Calculated properties

r²SCAN gives La<sub>3</sub>Co<sub>2</sub>Sn<sub>4</sub> (C2/m) a Curie Weiss temperature of -120 K.
r²SCAN predicts that AcIrZn (P6<sub>3</sub>/mmc) has a lowest plasmon of 9.59 eV and a width of hyperbolic range of 0.00 eV.
r²SCAN gives the 193Ir Mössbauer spectrum of ZnPtIrO<sub>6</sub> (P-31c) a quadrupole splitting (Ir) of 1.05 mm/s, a field gradient Vzz (Ir) of 6.78 ×10²¹ V/m² and a field gradient's asymmetry (Ir) of 0.04.
r²SCAN predicts that Y<sub>3</sub>AuIn<sub>3</sub>Ge<sub>2</sub> (P-62m) has a field gradient's asymmetry (Y) of 0.20, a field gradient Vzz (Au) of -7.20 ×10²¹ V/m², a field gradient's asymmetry (Au) of 0.00, a quadrupole coupling size (Au) of 95.2 MHz and a highest NQR line (Au) of 47.6 MHz.
r²SCAN with HSE06 band edges gives In on the Nb site in wolframite InNbO<sub>4</sub> a transition level above valence band (+4/+3) of 0.29 eV and a transition level above valence band (+3/+2) of 0.59 eV.
r²SCAN+rVV10 with HSE06 band edges predicts that La at the Ba position in Ba<sub>2</sub>OTe (P4/nmm) (2a position with (x, y, z) = (0.75, 0.25, 0)) (remark: further charges may be stable) has a transition level above valence band (+1/0) of 2.58 eV.
r²SCAN gives Cu4Au2Ga (Cmmm) a field gradient Vzz (Au) of 17.7 ×10²¹ V/m², a field gradient's asymmetry (Au) of 0.55, a quadrupole coupling size (Au) of 234 MHz and a highest NQR line (Au) of 123 MHz.
r²SCAN gives the 193Ir Mössbauer spectrum of La<sub>3</sub>IrPd (C2/m) a quadrupole splitting (Ir) of -1.89 mm/s, a field gradient Vzz (Ir) of -11.3 ×10²¹ V/m² and a field gradient's asymmetry (Ir) of 0.74.
r²SCAN predicts that a-Fe-B-Co (21 at.% B and 11 at.% Co, balance Fe) (remark: a learned potential made the glass) has a Young's modulus of 168.556 GPa.
G0W0 and the Wannier-Mott model, for the lowest exciton, which may be dark or indirect predicts that PtS (P4<sub>2</sub>/mmc) (structure from r2SCAN relaxation) (remark: with the binding by the Wannier–Mott model) has a calculated optical gap of 1.40 eV. In the lab, it shows an optical gap of 0.8 eV (tetragonal, B17, polycrystal).
r²SCAN+U predicts that Mg<sub>2</sub>InMoO<sub>6</sub> (P1) has a rms displacement along one axis at 298 K (Mg) of 0.074 Å, a rms displacement along one axis at 298 K (In) of 0.065 Å, a rms displacement along one axis at 298 K (Mo) of 0.056 Å and a rms displacement along one axis at 298 K (O) of 0.075 Å.
r²SCAN with HSE06 band edges gives Sn at the Bi position in rhombohedral Ba<sub>2</sub>BiSbO<sub>6</sub> (growth conditions giving the lowest defect formation energy) a formation energy with Fermi level in mid gap of 0.23 eV.
r²SCAN predicts that Hf<sub>5</sub>Co<sub>2</sub>Au (I4/mcm) has a field gradient Vzz (Au) of 3.63 ×10²¹ V/m² and a field gradient's asymmetry (Au) of 0.00.
r²SCAN with spin–orbit coupling predicts that Hf<sub>3</sub>Fe<sub>4</sub>P<sub>4</sub> (Immm) has an orbital moments (spins along b, Fe) of 0.078 μB.
r²SCAN with HSE06 band edges gives O vacancy in Mg3V2O8 (R-3m) (site 18h at 0.15 0.85 0.58, in the growth that favours it most) (remark: further charges may be stable) a formation energy with Fermi level in mid gap of 1.45 eV.
r²SCAN+rVV10 predicts that BaAg<sub>2</sub>SnSe<sub>2</sub>S<sub>2</sub> (C2) has a rms displacement along one axis at 0 K (Ag) of 0.054 Å, a rms displacement along one axis at 0 K (Ba) of 0.043 Å, a rms displacement along one axis at 0 K (Sn) of 0.040 Å, a rms displacement along one axis at 0 K (Se) of 0.047 Å and a rms displacement along one axis at 0 K (S) of 0.057 Å.